First-principles data

Q: What does r²SCAN+rVV10 give for Tl2CdSiSe4 [I-42m]?
A: The mean net atomic charge of Tl from Bader analysis is 0.57 e, the mean net atomic charge of Cd from Bader analysis is 0.81 e, the mean net atomic charge of Si from Bader analysis is 2.17 e and the mean net atomic charge of Se from Bader analysis is -1.03 e.

Task: estimate the r²SCAN result for Ti4CoBi2 [I4/mcm].
Answer: mean net atomic charge of Ti from Bader analysis 1.07 e, mean net atomic charge of Co from Bader analysis -1.82 e and mean net atomic charge of Bi from Bader analysis -1.23 e

Q: What does r²SCAN give for HfCoBN [P4/nmm]?
A: The mean net atomic charge of Hf from Bader analysis is 2.14 e, the mean net atomic charge of Co from Bader analysis is -0.28 e, the mean net atomic charge of B from Bader analysis is 0.20 e and the mean net atomic charge of N from Bader analysis is -2.06 e.

Q: What does r²SCAN give for La2Co2Ge2N [C2/m]?
A: The mean net atomic charge of La from Bader analysis is 1.54 e, the mean net atomic charge of Co from Bader analysis is 0.00 e, the mean net atomic charge of Ge from Bader analysis is -0.80 e and the mean net atomic charge of N from Bader analysis is -1.48 e.

Task: estimate the r²SCAN result for Ba2AgF6 [Cmce].
Answer: mean net atomic charge of Ag from Bader analysis 1.20 e, mean net atomic charge of Ba from Bader analysis 1.73 e and mean net atomic charge of F from Bader analysis -0.78 e

Q: What does r²SCAN+U+rVV10 give for RbBiMnCl6 [P-31c]?
A: The mean net atomic charge of Rb from Bader analysis is 0.88 e, the mean net atomic charge of Bi from Bader analysis is 1.77 e, the mean net atomic charge of Mn from Bader analysis is 1.46 e and the mean net atomic charge of Cl from Bader analysis is -0.69 e.

Task: estimate the r²SCAN result for ZrTaAlC [P-3m1].
Answer: mean net atomic charge of Zr from Bader analysis 1.52 e, mean net atomic charge of Ta from Bader analysis 1.04 e, mean net atomic charge of Al from Bader analysis -0.48 e and mean net atomic charge of C from Bader analysis -2.08 e

Q: What does r²SCAN give for YTa2Pd9 [P4/mmm]?
A: The mean net atomic charge of Y from Bader analysis is 1.73 e, the mean net atomic charge of Ta from Bader analysis is 1.55 e and the mean net atomic charge of Pd from Bader analysis is -0.54 e.

Q: What does r²SCAN give for PdTeO4 [Pbcn]?
A: The mean net atomic charge of Pd from Bader analysis is 1.21 e, the mean net atomic charge of Te from Bader analysis is 3.31 e and the mean net atomic charge of O from Bader analysis is -1.13 e.

Q: What does r²SCAN give for Sc4SiSe2 [Cmcm]?
A: The mean net atomic charge of Sc from Bader analysis is 1.41 e, the mean net atomic charge of Si from Bader analysis is -2.29 e and the mean net atomic charge of Se from Bader analysis is -1.67 e.

Q: What does r²SCAN+rVV10 give for Y8PtGe3Te4 [R-3m]?
A: The mean net atomic charge of Y from Bader analysis is 1.74 e, the mean net atomic charge of Pt from Bader analysis is -2.06 e, the mean net atomic charge of Ge from Bader analysis is -2.09 e and the mean net atomic charge of Te from Bader analysis is -1.40 e.

Task: estimate the r²SCAN result for Mo13Mn3 [Amm2].
Answer: mean net atomic charge of Mo from Bader analysis -0.04 e and mean net atomic charge of Mn from Bader analysis 0.16 e

Task: estimate the r²SCAN result for Sc2NbC2 [C2/c].
Answer: mean net atomic charge of Sc from Bader analysis 1.59 e, mean net atomic charge of Nb from Bader analysis 0.94 e and mean net atomic charge of C from Bader analysis -2.06 e

Q: What does r²SCAN give for Nb3FeB7 [Cmcm]?
A: The mean net atomic charge of Nb from Bader analysis is 1.43 e, the mean net atomic charge of Fe from Bader analysis is 0.34 e and the mean net atomic charge of B from Bader analysis is -0.66 e.

Task: estimate the r²SCAN+U+rVV10 result for Cu2HgI5 [P1].
Answer: mean net atomic charge of Cu from Bader analysis 0.43 e, mean net atomic charge of Hg from Bader analysis 0.43 e and mean net atomic charge of I from Bader analysis -0.26 e

Q: What does r²SCAN give for SrSnO3 [P4/mbm]?
A: The mean net atomic charge of Sr from Bader analysis is 1.64 e, the mean net atomic charge of Sn from Bader analysis is 2.60 e and the mean net atomic charge of O from Bader analysis is -1.41 e.

Q: What does r²SCAN+rVV10 give for NaSr2InCl6 [R3]?
A: The mean net atomic charge of Na from Bader analysis is 0.89 e, the mean net atomic charge of Sr from Bader analysis is 1.63 e, the mean net atomic charge of In from Bader analysis is 0.79 e and the mean net atomic charge of Cl from Bader analysis is -0.82 e.

Task: estimate the r²SCAN+rVV10 result for Na3Y3PaSe8 [R-3m].
Answer: mean net atomic charge of Na from Bader analysis 0.86 e, mean net atomic charge of Y from Bader analysis 1.97 e, mean net atomic charge of Pa from Bader analysis 2.09 e and mean net atomic charge of Se from Bader analysis -1.32 e

Task: estimate the r²SCAN result for Sc4MnGa3 [R-3m].
Answer: mean net atomic charge of Sc from Bader analysis 1.37 e, mean net atomic charge of Mn from Bader analysis -0.77 e and mean net atomic charge of Ga from Bader analysis -1.57 e

Q: What does r²SCAN give for Ti2PdAuAl2 [P-6m2]?
A: The mean net atomic charge of Ti from Bader analysis is 1.27 e, the mean net atomic charge of Pd from Bader analysis is -2.46 e, the mean net atomic charge of Au from Bader analysis is -2.81 e and the mean net atomic charge of Al from Bader analysis is 1.36 e.

Q: What does r²SCAN give for CaYCu4 [Immm]?
A: The mean net atomic charge of Ca from Bader analysis is 1.38 e, the mean net atomic charge of Y from Bader analysis is 1.69 e and the mean net atomic charge of Cu from Bader analysis is -0.77 e.

Task: estimate the r²SCAN result for ScNiRuSi2 [I-4m2].
Answer: mean net atomic charge of Sc from Bader analysis 1.64 e, mean net atomic charge of Ni from Bader analysis -0.46 e, mean net atomic charge of Ru from Bader analysis -1.42 e and mean net atomic charge of Si from Bader analysis 0.12 e

Q: What does r²SCAN give for Li2Sn(OH)6 [P21/c]?
A: The mean net atomic charge of Li from Bader analysis is 0.90 e, the mean net atomic charge of Sn from Bader analysis is 2.61 e, the mean net atomic charge of O from Bader analysis is -1.34 e and the mean net atomic charge of H from Bader analysis is 0.61 e.

Q: What does r²SCAN+rVV10 give for AsSe [Pmma]?
A: The mean net atomic charge of As from Bader analysis is 0.37 e and the mean net atomic charge of Se from Bader analysis is -0.37 e.